Calculated properties

Pr4Ni8H [Pmm2], no spin
functional: r2SCAN
remark: 4f levels left out
calculated band gap: 0.0 eV

LiCuIn2Te4 [I-4]
functional: r2SCAN+rVV10
bulk modulus: 38 GPa

Ga2TeS2(103) surface [I4_1md]
functional: r2SCAN
surface energy: 0.6 J/m²

Ta3Cr8Al [P3m1]
functional: r2SCAN
bulk modulus: 244 GPa

tetragonal strontium nickel molybdate
functional: r2SCAN+U+rVV10
bulk modulus: 158 GPa

Sr16ZnCo7Nb8O48 [Fm-3m]
functional: r2SCAN+U
calculated band gap: 1.6 eV

K8SrPb3Cl16 [C2/m]
functional: r2SCAN+rVV10
density: 3.09 g/cm³
energy above competing phases: 15 meV/atom
cohesive energy: 3.51 eV/atom

KHg(NO3)Br2 [P6_3/mmc]
functional: r2SCAN+rVV10
volume: 23 Å³ per atom

AsSe2 [C2]
functional: G0W0@r2SCAN
calculated band gap by G0W0: 1.95 eV

defect chalcopyrite zinc gallium telluride [I-4]
functional: HSE06
calculated band gap: 1.8 eV
expt.: band gap = 1.35 eV (defect chalcopyrite, 298 K, structure uncertain)

Zr2CuGe4 [Amm2]
functional: r2SCAN+rVV10
density: 7.34 g/cm³
energy above competing phases: 230 meV/atom
cohesive energy: 4.98 eV/atom
states at Fermi level: 0.42 per eV per atom

Sc32MnSb31 [Im-3m]
functional: r2SCAN
density: 5.78 g/cm³
energy above competing phases: 418 meV/atom
cohesive energy: 3.97 eV/atom
states at Fermi level: 1.00 per eV per atom

Ti8W2Ir [C2/m]
functional: r2SCAN
density: 8.79 g/cm³
energy above competing phases: 21 meV/atom
cohesive energy: 5.72 eV/atom
states at Fermi level: 1.02 per eV per atom

BaTa6O16 [Amm2], Mn at the Ta position (MnTa)
functional: the study of a defect (r2SCAN, against HSE06's band edges)
defect's formation energy in mid-gap, under the growth that favours it: 0.50 eV

sillimanite (Al2SiO5) [Pnma], (010) facet, on: cation
functional: r2SCAN
adsorption energy of H2O on a metal or metalloid ion: -1.04 eV
adsorption energy of NH3 on a metal or metalloid ion: -1.37 eV
adsorption energy of H2O on a metal or metalloid ion less that of NH3: 0.33 eV

Gd2TeO6 [P2_12_12_1]
functional: HSE06
calculated least direct gap: 5.15 eV

Nb (niobium metal) [Im-3m], (110) facet
functional: r2SCAN
adsorption energy of H by r2SCAN: -1.01 eV
adsorption energy of CO by r2SCAN: -2.78 eV
adsorption energy of H less that of CO by r2SCAN: 1.77 eV

kesterite Cu2ZnSnSe4 [I-4]
functional: HSE06
calculated band gap: 0.9 eV
expt.: band gap = 1.0 eV (kesterite, approximate value)

ZnInAsTe [R3m]
functional: r2SCAN
formation energy: -0.5 eV per atom

BiIn2Se4I [Pnma], interstitial Zn (Zn_i)
functional: the study of a defect in DD-RSH-CAM (in r2SCAN+rVV10's lattice)
defect's donor level by DD-RSH-CAM, below the conduction-band bottom: 0.61 eV
defect's deepest level by DD-RSH-CAM, from the nearer band edge: 0.61 eV

Li2Mg6Al [C2/m]
functional: r2SCAN
net magnetic moment: 0.0 μB per atom

2H-gallium(II) sulfide
functional: r2SCAN+rVV10
density: 3.93 g/cm³
energy above competing phases: -91 meV/atom
cohesive energy: 3.83 eV/atom
expt.: density = 3.86 g/cm³ (298 K)

FeAl2O4 [I41/amd]
functional: HSE06
calculated band gap: 3.4 eV

Cd8Zn23FeTe32 [P-42m]
functional: r2SCAN+rVV10
volume: 30 Å³ per atom

KAlO2 (potassium aluminate) [I-42d]
functional: DD-RSH-CAM
calculated band gap: 8.4 eV

NaTl-type LiGa(111) surface
functional: r2SCAN
surface energy: 0.6 J/m²

ScTiSb [P4/nmm]
functional: r2SCAN
volume: 21 Å³ per atom

BiCu4Rh3(SO4)8 [C2/m]
functional: HSE06
net magnetic moment: 0.0 μB per atom

Ca2PtN2 [C2/m]
functional: HSE06
calculated least direct gap: 2.27 eV
calculated band gap with spin-orbit coupling: 1.67 eV

Sr5In2Bi6(100) surface [Pbam]
functional: r2SCAN
adsorption energy of whole H2O in r2SCAN: -1.05 eV

Y3Mg2Ru(001) surface [Cmmm]
functional: r2SCAN
surface energy: 0.9 J/m²

TiV3O9 [Cc], element: O, u: V 2
functional: r2SCAN+U with 2 eV on V
energy of a vacancy of O in a face: 1.95 eV